* Ga4SnSb2Te (I-42m): HSE06+SOC intrinsic charge-carrier density (ni, 600 K) 1.5e+16 cm⁻³, intrinsic charge-carrier density (ni, 900 K) 3.4e+17 cm⁻³
* Cd2OS (Cmc21): HSE06+SOC intrinsic charge-carrier density (ni, 600 K) 1.2e+15 cm⁻³, intrinsic charge-carrier density (ni, 900 K) 7.3e+16 cm⁻³
* hexagonal GeSb₄Te₇ (#164): HSE06+SOC intrinsic charge-carrier density (ni, 300 K) 1.1e+17 cm⁻³, intrinsic charge-carrier density (ni, 600 K) 1.8e+18 cm⁻³, intrinsic charge-carrier density (ni, 900 K) 9e+18 cm⁻³
* Sc₃IrC₄ (#12): r2SCAN+SOC (remark: The undoped crystal's own electrons and holes change the coefficient by 10 μV/K or more up to 10²¹ per cm³ at 300 K, up to 10²¹ at 600 K and up to 10²¹ at 900 K, and the second set's often at heavier doping and lower temperature too. Those values hang on the overlap, and on giving electrons and holes the same relaxation time. r2SCAN can close a real gap) intrinsic charge-carrier density (ni, 300 K) 4.8e+20 cm⁻³, intrinsic charge-carrier density (ni, 600 K) 6.7e+20 cm⁻³, intrinsic charge-carrier density (ni, 900 K) 9.2e+20 cm⁻³
* Ag2Mg2TeO6 (C2/m): r2SCAN+SOC intrinsic charge-carrier density (ni, 900 K) 5.2e+15 cm⁻³
* BaLaAgTe₂Se (#63): HSE06+SOC intrinsic charge-carrier density (ni, 900 K) 7.6e+15 cm⁻³
* Li₂IrIn (#216): HSE06+SOC intrinsic charge-carrier density (ni, 300 K) 7.6e+21 cm⁻³, intrinsic charge-carrier density (ni, 600 K) 7.6e+21 cm⁻³, intrinsic charge-carrier density (ni, 900 K) 7.6e+21 cm⁻³
* Ba₂Sr₂Bi₂S (#139): r2SCAN+SOC (remark: The undoped crystal's own electrons and holes change the coefficient by 10 μV/K or more up to 10¹⁸ per cm³ at 600 K and up to 10¹⁹ at 900 K, and the second set's often at heavier doping and lower temperature too. Those values hang on the gap, and on giving electrons and holes the same relaxation time. r2SCAN usually makes a gap too narrow. HSE06 gives these bands a gap of 0.60 eV) intrinsic charge-carrier density (ni, 300 K) 6.8e+14 cm⁻³, intrinsic charge-carrier density (ni, 600 K) 2.5e+17 cm⁻³, intrinsic charge-carrier density (ni, 900 K) 2.5e+18 cm⁻³